First-principles data

HSE06 on r2SCAN geometries gives a Ga atom (bonded to 4 O; 3.54 Å from the defect) at an O vacancy (charge +2; the missing O was bonded to 3 Ga; nearest metals Ga at 2.3 Å, Ga at 2.3 Å, Ga at 2.6 Å, Ga at 2.8 Å and Ga at 3.5 Å) in amorphous GaZnO_x (Ga/Zn = 5/1) (remark: such values missed their lab check; a learned potential made the glass) a quadrupole coupling C_Q of ⁷¹Ga of -16.8 MHz.
LAK + Boltzmann transport with a constant mean free path predicts that SrHgPb (P63mc, #186) (r2SCAN structure) (remark: not checked against measurements) has a transverse orbital magnetoresistance Δρ/ρ (averaged over three axes, with field times mean free path at 100 T nm) of 6.7 %, a transverse orbital magnetoresistance Δρ/ρ (averaged over three axes, with field times mean free path at 1000 T nm) of 170 %, a longitudinal orbital magnetoresistance Δρ/ρ (averaged over three axes, with field times mean free path at 100 T nm) of 1.9 % and a longitudinal orbital magnetoresistance Δρ/ρ (averaged over three axes, with field times mean free path at 1000 T nm) of 21 %.
ωB97M-V//ωB97X-D3(BJ) predicts that gaseous ZrClBr (name: bromochlorozirconium) (remark: not checked against measurements; a ground state's spin is unsure) has an adiabatic electron affinity of 1.60 eV and an anion vertical detachment energy of 1.64 eV.
r2SCAN+rVV10 gives hydroxylated β-Ga2O3(010), with 5.8 terminal OH and 5.8 bridging OH per nm², after adsorbing 0.7 HCl per nm² (1.37 nm² cell) a mean Bader charge (added Cl bonded to 1 Ga) of -0.65 e and a mean Cl-Ga bond length (added Cl bonded to 1 Ga) of 2.253 Å.
r2SCAN-D4/SMD//B3LYP-D4 gives Si–O bond cleavage in Si(OH)3-OSiH3 (a cluster model of SiO2) by F⁻ in aqueous solution (2 further explicit waters, etchant at 1 mol/L, associative path) (remark: this method missed its lab check; the change with temperature is unreliable) a log10 of the Eyring rate per bond in s⁻¹ (80 °C, 1 mol/L of etchant) of 6.0.
harmonic transition-state theory on RPBE//rev-vdW-DF2 predicts that the reaction Ru(EtCp)2* → Ru(EtCp)* + (EtCp)* on Ru(10-11) (remark: the saddle is mainly another motion than the bond's breaking; the reactant is unbound in this method, so this means little) has a log10 of the forward rate constant in s⁻¹ (200 °C) of -1.1, a log10 of the forward rate constant in s⁻¹ (300 °C) of 1.5 and a log10 of the forward rate constant in s⁻¹ (400 °C) of 3.3.
r2SCAN with HSE06 band edges predicts that oxygen-site hydrogen in rutile (TiO2) (in the growth that favours it most, with chemical potentials relative to the elements of -0.71 eV for H and -3.71 eV for O) (remark: not checked against measurements) has a formation energy with Fermi level at valence band top (charge +1) of -1.58 eV and a formation energy with Fermi level in mid gap of 0.10 eV.
a mean-field microkinetic model on optB88-vdW//rev-vdW-DF2 (worse than guessing on published processes) predicts that thermal ALD of Al3Ti on Al-terminated Al3Ti(110) using Ti(CH3CH(CH3)O)4 followed by Al(CH3)2Cl and then H2 (doses: 10 Pa for 2 s then 100 Pa for 10 s then 100 Pa for 10 s, with 5 s purges) (remark: this model missed its lab check; the model has no sink for the precursor's carbon, so any that stays limits growth; saturation is unsure, as dense layers rebuild the surface; no growth of Al3Ti, with solid TiC favoured; that may be false, as this functional puts deposition too far uphill; not yet steady) has a net Al growth per cycle (100 °C) of 0.00 atoms/nm² and a net Ti growth per cycle (100 °C) of 0.024 atoms/nm².
ωB97X-D3(BJ) predicts that gaseous AsH(CF3)⁺ (singlet, rearranged, cation of: hydrido(trifluoromethyl)arsenic) has a zero-point energy of 0.585 eV, a lowest harmonic wavenumber of 81 cm-1 and a highest harmonic wavenumber of 2212 cm-1.
RPBE//r2SCAN+rVV10 predicts that the reaction MoCl3* → MoCl2* + Cl* (further dissociation; following MoCl5 → MoCl4* + Cl* and then MoCl4* → MoCl3* + Cl*; the grafted Mo is bonded to five Co of the surface) on clean Co(0001) (0.84 nm² cell) (remark: not checked against measurements; the reference surface isn't in its lowest form) has an activation barrier (from the start of the path) of 0.13 eV and a reverse barrier of 0.09 eV.
ωB97M-V/SMD//B3LYP-D4 gives the intermediate in the aqueous cleavage of the Si-O bond of Si(CH2NH2)(OH)2-OSiH3 (a cluster model of a low-k film or a silane's monolayer) by acid hydrolysis with H3O⁺ (3 further explicit waters, etchant at 1 mol/L, associative path; at this point: adduct) a Si-O Wiberg bond order (bond to the leaving group) of 0.53, an intrinsic atomic orbital charge on the central Si of 1.78 e and an intrinsic atomic orbital charge on the leaving O of -1.04 e.
PBE0-D3(BJ)//ωB97X-D3(BJ) predicts that the gas-phase dissociative ionization e⁻ + BMe(NMe3) → BMe⁺ + NMe3 + 2 e⁻ (remark: not checked against measurements) has a thermochemical threshold energy at 0 K of 9.16 eV.
r2SCAN+rVV10//rev-vdW-DF2 gives HI* on the Mo/N-terminated β-Mo2N(001) surface (remark: the same calculation in rev-vdW-DF2 missed its lab check) an adsorption energy (negative if bound) of -0.87 eV.
r2SCAN+rVV10 gives a 2-ML-thick Ta film grown pseudomorphically on Mo(110) (remark: the added element's arrangement is assumed) a work function of 5.20 eV.
rev-vdW-DF2 gives EtI adsorbed on bare θ-TaN(0001), ending in Ta (coverage 1.12 per nm², reacted: split into C2H4 (on Ta), I (on Ta) and H (on Ta), 1 C-H and 1 I-C bonds opened) (remark: the same calculation in r2SCAN+rVV10 missed its lab check; the surface is metastable, as it has a lower form; other products may be lower) a reactive adsorption energy from the gas (negative if exothermic) of -5.42 eV.
r2SCAN-D4/SMD//B3LYP-D4 predicts that the attack of H2SO4(aq) that breaks the Si–N bond of Si(NH2)3-NH2 (a cluster representing silicon nitride) (3 further explicit waters, etchant at 1 mol/L, its parts already together, associative path) (remark: this method missed its lab check) has a Gibbs energy of the reactant complex relative to the separated reactants (25 °C) of -52.8 kJ/mol, a Gibbs energy of the first transition state relative to the separated reactants (Si-O forms, 25 °C) of -33.6 kJ/mol, a Gibbs energy of the intermediate relative to the separated reactants (adduct, 25 °C) of -104.9 kJ/mol, a Gibbs energy of the second transition state relative to the separated reactants (Si-N breaks, 25 °C) of -62.6 kJ/mol and a Gibbs energy of the product complex relative to the separated reactants (25 °C) of -149.2 kJ/mol.